formula  case  method  remark  result
fcc Al(111) / Si-terminated fluorite NiSi2(111) junction  stack order bottom → top, 13:7 coincidence-lattice match, strained by at most 0.5%, twist angle 5° between consecutive crystals' close-packed rows  DFT (r2SCAN)  an idealized interface  interlayer spacing (between the lower Al and the upper NiSi2) 2.15 Å; shortest Al-Si distance (between the lower Al and the upper NiSi2) 2.46 Å; shortest Al-Ni distance (between the lower Al and the upper NiSi2) 2.73 Å
the bcc Mo(110) / CsCl-type NiAl(110) junction  listed from the bottom up, matched at 15:9 surface cells, strained by up to 1.3%, each crystal's close-packed rows turned from the last one's by 23°  DFT (r2SCAN)  an idealized interface  interlayer spacing (between the lower Mo and the upper NiAl) 2.31 Å; shortest Mo-Al distance (between the lower Mo and the upper NiAl) 2.55 Å; shortest Mo-Ni distance (between the lower Mo and the upper NiAl) 2.50 Å
fcc Rh(111) / 7 atomic planes of Ta-terminated rock-salt TaN(111) / fcc Cu(111) junction  layers given from bottom to top, coincidence supercell of 12:9:13 surface cells, strain ≤ 1.2%, close-packed directions rotated by 30° then 14° from one crystal to the next  DFT (r2SCAN)  an idealized interface; a layer is distorted or partly rebuilt; a lower structure may exist  interlayer spacing (between the lower Rh and the TaN) 2.03 Å; shortest Rh-N distance (between the lower Rh and the TaN) 3.28 Å; shortest Rh-Ta distance (between the lower Rh and the TaN) 2.39 Å
hcp Ru(0001) / N-terminated NaCl-structure TiN(111) / hcp Ru(0001) heterostructure, the TiN being 11 atomic planes thick  layers given from bottom to top, coincidence supercell of 9:7:9 surface cells, strain ≤ 1.6%, close-packed directions rotated by 19° then 19° from one crystal to the next  DFT (r2SCAN)  an idealized interface  interlayer spacing (between the TiN and the upper Ru) 1.77 Å; shortest N-Ru distance (between the TiN and the upper Ru) 2.00 Å; shortest Ti-Ru distance (between the TiN and the upper Ru) 2.83 Å
the fcc Rh(111) / 2 atomic planes of bcc Ta(110) / fcc Rh(111) junction  listed from the bottom up, matched at 11:9:11 surface cells, strained by up to 0.4%, each crystal's close-packed rows turned from the last one's by 5° then 5°, the two leads aligned  DFT (r2SCAN)  an idealized interface  interlayer spacing (between the Ta and the upper Rh) 2.20 Å; shortest Ta-Rh distance (between the Ta and the upper Rh) 2.58 Å
Rh/Ru/Rh sandwich with fcc (111) leads and a 2-plane hcp Ru(0001) spacer  bottom to top, strain up to 0.4%, close-packed rows parallel, leads aligned  DFT (r2SCAN)  an idealized interface  interlayer spacing (between the lower Rh and the Ru) 2.16 Å; shortest Rh-Ru distance (between the lower Rh and the Ru) 2.66 Å
hcp Ru(0001) / Sc-terminated C15 Al2Sc(111) junction  bottom-up layer order, 4:1 surface-cell ratio, up to 0.6% applied strain, close-packed rows parallel  DFT (r2SCAN)  an idealized interface  interlayer spacing (between the lower Ru and the upper Al2Sc) 0.80 Å; shortest Ru-Al distance (between the lower Ru and the upper Al2Sc) 2.53 Å; shortest Ru-Sc distance (between the lower Ru and the upper Al2Sc) 2.80 Å
fcc Cu(111)/TiN(001)/fcc Cu(111) junction with 4 atomic layers of rock-salt TiN  lowest layer named first, shared in-plane supercell holding 5:3:5 surface cells, peak strain 2.3%, angle between close-packed rows across the lower interface 14°, across the upper 14°, metal on the two sides in twinned orientations  DFT (r2SCAN)  an idealized interface  interlayer spacing (between the lower Cu and the TiN) 2.40 Å; shortest Cu-N distance (between the lower Cu and the TiN) 2.14 Å; shortest Cu-Ti distance (between the lower Cu and the TiN) 2.62 Å
bcc W(110) / 4 atomic planes of bcc Ta(110) / hcp Ru(0001) junction  layers given from bottom to top, coincidence supercell of 5:5:6 surface cells, strain ≤ 2.7%, close-packed directions rotated by 0° then 19° from one crystal to the next  DFT (r2SCAN)  an idealized interface  interlayer spacing (between the Ta and the upper Ru) 2.32 Å; shortest Ta-Ru distance (between the Ta and the upper Ru) 2.51 Å
bcc Mo(001) / fcc Rh(001) junction  stack order bottom → top, 10:13 coincidence-lattice match, strained by at most 1.4%, twist angle 15° between consecutive crystals' close-packed rows  DFT (r2SCAN)  an idealized interface  interlayer spacing (between the lower Mo and the upper Rh) 1.37 Å; shortest Mo-Rh distance (between the lower Mo and the upper Rh) 2.51 Å
CsCl-type NiAl(110) / one sheet of graphene / CsCl-type NiAl(110) junction  listed from the bottom up, matched at 8:18:8 surface cells, strained by up to 1.4%, close-packed rows parallel, taking the sheet's zigzag rows  r2SCAN+rVV10  an idealized interface; a lower structure may exist  interlayer spacing (between the lower NiAl and the graphene) 3.63 Å; shortest Al-C distance (between the lower NiAl and the graphene) 3.49 Å; shortest Ni-C distance (between the lower NiAl and the graphene) 3.66 Å
bcc W(001) / 4 atomic planes of rock-salt TiN(001) / bcc W(001) junction  lowest layer listed first, strain within 2.9%, close-packed rows parallel  DFT (r2SCAN)  an idealized interface  interlayer spacing (between the lower W and the TiN) 1.98 Å; shortest W-N distance (between the lower W and the TiN) 2.04 Å; shortest W-Ti distance (between the lower W and the TiN) 2.91 Å
N-terminated rock-salt TiN(111) / L12 Al3Sc(111) junction  bottom-up layer order, 4:1 surface-cell ratio, up to 1.8% applied strain, close-packed rows parallel  DFT (r2SCAN)  an idealized interface  interlayer spacing (between the lower TiN and the upper Al3Sc) 1.13 Å; shortest N-Al distance (between the lower TiN and the upper Al3Sc) 2.00 Å; shortest N-Sc distance (between the lower TiN and the upper Al3Sc) 2.17 Å; shortest Ti-Al distance (between the lower TiN and the upper Al3Sc) 2.95 Å; shortest Ti-Sc distance (between the lower TiN and the upper Al3Sc) 3.09 Å
bcc Mo(110)–bcc W(110)–bcc Mo(110) double-interface system with 7 W planes  lowest layer listed first, strain within 0.4%, close-packed rows parallel  DFT (r2SCAN)  an idealized interface  interlayer spacing (between the lower Mo and the W) 2.24 Å; shortest Mo-W distance (between the lower Mo and the W) 2.74 Å
bcc Mo(110) / fluorite AuAl2(110) junction  bottom-up layer order, 4:1 surface-cell ratio, up to 2.4% applied strain, close-packed rows parallel  DFT (r2SCAN)  an idealized interface  interlayer spacing (between the lower Mo and the upper AuAl2) 2.26 Å; shortest Mo-Al distance (between the lower Mo and the upper AuAl2) 2.71 Å; shortest Mo-Au distance (between the lower Mo and the upper AuAl2) 2.79 Å
L12 Al3Sc(111) / 11 atomic planes of Ta-terminated rock-salt TaN(111) / L12 Al3Sc(111) junction  lowest layer named first, shared in-plane supercell holding 4:13:4 surface cells, peak strain 2.1%, angle between close-packed rows across the lower interface 14°, across the upper 14°, metal on the two sides in twinned orientations  DFT (r2SCAN)  an idealized interface  interlayer spacing (between the lower Al3Sc and the TaN) 2.41 Å; shortest Al-N distance (between the lower Al3Sc and the TaN) 3.55 Å; shortest Al-Ta distance (between the lower Al3Sc and the TaN) 2.65 Å; shortest Sc-N distance (between the lower Al3Sc and the TaN) 3.77 Å; shortest Sc-Ta distance (between the lower Al3Sc and the TaN) 2.86 Å
bcc W(110) / one sheet of 2H-MoS2 / bcc W(110) junction  listed from the bottom up, matched at 6:5:6 surface cells, strained by up to 1.2%, each crystal's close-packed rows turned from the last one's by 19° then 19°, taking the sheet's zigzag rows  r2SCAN+rVV10  an idealized interface  interlayer spacing (between the lower W and the 2H-MoS2) 2.20 Å; shortest W-S distance (between the lower W and the 2H-MoS2) 2.43 Å; shortest W-Mo distance (between the lower W and the 2H-MoS2) 3.60 Å
C54 TiSi2(001) / 4 atomic planes of bcc Ta(110) / bcc Mo(110) junction  bottom layer first, surface-cell ratio 6:15:16, strain ≤ 4%, close-packed rows twisted 1° at the lower interface and 0° at the upper, axes ordered a < b < c  DFT (r2SCAN)  an idealized interface  interlayer spacing (between the Ta and the upper Mo) 2.34 Å; shortest Ta-Mo distance (between the Ta and the upper Mo) 2.72 Å
Ir(111)/CoSi(001) (fcc/B20) heterointerface  stack order bottom → top, 15:5 coincidence-lattice match, strained by at most 1%, twist angle 3° between consecutive crystals' close-packed rows  DFT (r2SCAN)  an idealized interface  interlayer spacing (between the lower Ir and the upper CoSi) 2.35 Å; shortest Ir-Si distance (between the lower Ir and the upper CoSi) 2.29 Å; shortest Ir-Co distance (between the lower Ir and the upper CoSi) 2.34 Å
bcc W(110) / 4 atomic planes of W2N (fcc metal with ordered N in half of its octahedral holes)(001) / bcc W(110) junction  layers given from bottom to top, coincidence supercell of 8:3:8 surface cells, strain ≤ 3%, close-packed directions rotated by 8° then 8° from one crystal to the next  DFT (r2SCAN)  an idealized interface; a layer is distorted or partly rebuilt; a lower structure may exist  interlayer spacing (between the lower W and the W2N) 2.12 Å; shortest W-N distance (between the lower W and the W2N) 2.12 Å; shortest W-W distance (between the lower W and the W2N) 2.54 Å
bcc Mo(110) / 4 atomic planes of hcp Ti(0001) / fcc Cu(111) junction  layers given from bottom to top, coincidence supercell of 10:9:12 surface cells, strain ≤ 1.9%, close-packed directions rotated by 0° then 29° from one crystal to the next  DFT (r2SCAN)  an idealized interface  interlayer spacing (between the lower Mo and the Ti) 2.29 Å; shortest Mo-Ti distance (between the lower Mo and the Ti) 2.66 Å
bcc Mo(110) / 9 atomic planes of O-terminated monoclinic MoO2(010) / bcc Mo(110) junction  layers given from bottom to top, coincidence supercell of 12:3:12 surface cells, strain ≤ 2.8%, close-packed directions rotated by 12° then 12° from one crystal to the next  DFT (r2SCAN)  an idealized interface; a layer is distorted or partly rebuilt; a lower structure may exist  interlayer spacing (between the MoO2 and the upper Mo) 1.37 Å; shortest O-Mo distance (between the MoO2 and the upper Mo) 2.05 Å; shortest Mo-Mo distance (between the MoO2 and the upper Mo) 2.62 Å
contact between hcp Ru(0001) (bottom) and fcc Al(111) (top)  lowest layer listed first, strain within 2.2%, close-packed rows parallel  DFT (r2SCAN)  an idealized interface  interlayer spacing (between the lower Ru and the upper Al) 2.03 Å; shortest Ru-Al distance (between the lower Ru and the upper Al) 2.58 Å
the CsCl-type IrAl(110) / 4 atomic planes of hcp Ru(0001) / CsCl-type IrAl(110) junction  listed from the bottom up, matched at 5:10:5 surface cells, strained by up to 3.2%, close-packed rows parallel  DFT (r2SCAN)  an idealized interface  interlayer spacing (between the Ru and the upper IrAl) 2.27 Å; shortest Ru-Al distance (between the Ru and the upper IrAl) 2.56 Å; shortest Ru-Ir distance (between the Ru and the upper IrAl) 2.67 Å
the hcp Ru(0001) / 3 atomic planes of Ta-terminated rock-salt TaN(111) / fcc Rh(111) junction  listed from the bottom up, matched at 4:3:4 surface cells, strained by up to 0.3%, each crystal's close-packed rows turned from the last one's by 30° then 30°  DFT (r2SCAN)  an idealized interface  interlayer spacing (between the lower Ru and the TaN) 2.20 Å; shortest Ru-N distance (between the lower Ru and the TaN) 3.61 Å; shortest Ru-Ta distance (between the lower Ru and the TaN) 2.46 Å
bcc Mo(110)/4-atomic-layer hcp Re(0001)/bcc Mo(110) sandwich  layers given from bottom to top, coincidence supercell of 14:15:14 surface cells, strain ≤ 0.9%, close-packed directions rotated by 11° then 11° from one crystal to the next  DFT (r2SCAN)  an idealized interface  interlayer spacing (between the lower Mo and the Re) 2.33 Å; shortest Mo-Re distance (between the lower Mo and the Re) 2.54 Å
the D022 Al3Nb(112) / 4 atomic planes of hcp Ru(0001) / D022 Al3Nb(112) junction  listed from the bottom up, matched at 3:13:3 surface cells, strained by up to 2.7%, each crystal's close-packed rows turned from the last one's by 19° then 19°, the two leads aligned  DFT (r2SCAN)  an idealized interface  interlayer spacing (between the Ru and the upper Al3Nb) 2.25 Å; shortest Ru-Al distance (between the Ru and the upper Al3Nb) 2.46 Å; shortest Ru-Nb distance (between the Ru and the upper Al3Nb) 2.46 Å
hcp Ru(0001) / δ-Ni2Si(010) junction  stack order bottom → top, 11:2 coincidence-lattice match, strained by at most 1.8%, twist angle 1° between consecutive crystals' close-packed rows  DFT (r2SCAN)  an idealized interface  interlayer spacing (between the lower Ru and the upper Ni2Si) 2.12 Å; shortest Ru-Si distance (between the lower Ru and the upper Ni2Si) 2.40 Å; shortest Ru-Ni distance (between the lower Ru and the upper Ni2Si) 2.43 Å
the bcc Mo(110) / C11b WSi2(110) junction  listed from the bottom up, matched at 10:4 surface cells, strained by up to 0.7%, each crystal's close-packed rows turned from the last one's by 5°  DFT (r2SCAN)  an idealized interface; a lower structure may exist  interlayer spacing (between the lower Mo and the upper WSi2) 2.32 Å; shortest Mo-Si distance (between the lower Mo and the upper WSi2) 2.57 Å; shortest Mo-W distance (between the lower Mo and the upper WSi2) 2.70 Å
MnP-type NiSi(010) / Si-terminated fluorite NiSi2(111) junction  stack order bottom → top, 4:9 coincidence-lattice match, strained by at most 1.7%, twist angle 13° between consecutive crystals' close-packed rows  DFT (r2SCAN)  an idealized interface  interlayer spacing (between the lower NiSi and the upper NiSi2) 1.85 Å; shortest Si-Si distance (between the lower NiSi and the upper NiSi2) 2.29 Å; shortest Si-Ni distance (between the lower NiSi and the upper NiSi2) 2.36 Å; shortest Ni-Si distance (between the lower NiSi and the upper NiSi2) 2.20 Å; shortest Ni-Ni distance (between the lower NiSi and the upper NiSi2) 2.44 Å
C11b WSi2(110) / 4 atomic planes of hcp Ru(0001) / C11b WSi2(110) junction  bottom-up, matched 1:3:1 in-plane cells, ≤ 2.5% lattice strain, aligned close-packed directions  DFT (r2SCAN)  an idealized interface; a lower structure may exist  interlayer spacing (between the Ru and the upper WSi2) 2.17 Å; shortest Ru-Si distance (between the Ru and the upper WSi2) 2.35 Å; shortest Ru-W distance (between the Ru and the upper WSi2) 2.69 Å
fcc Cu(111) / 1 atomic plane of hcp Ti(0001) / fcc Cu(111) junction  lowest layer named first, shared in-plane supercell holding 4:3:4 surface cells, peak strain 0.4%, angle between close-packed rows across the lower interface 30°, across the upper 30°, metal on the two sides in twinned orientations  DFT (r2SCAN)  an idealized interface; a layer is distorted or partly rebuilt  interlayer spacing (between the Ti and the upper Cu) 1.79 Å; shortest Ti-Cu distance (between the Ti and the upper Cu) 2.64 Å